- O vacancy in amorphous SiO2 stack with TaN(001) electrodes and 4.0 extra O per nm², site in the amorphous SiO2 film with 2 Si bonds, 8.0 Å from the electrode's outermost plane at interface 2, 8.0×10¹³ cm⁻²: LAK (remark: one site in one model; in the electrode's N vacancy, the O ends in a void beside the site; not checked against measurements) O scavenging energy with the electrode interior taking up this site's O interstitially (negative = energy gain) 3.27 eV, E_scav(O), this site → pre-existing V_N in the electrode (negative = exothermic) 3.59 eV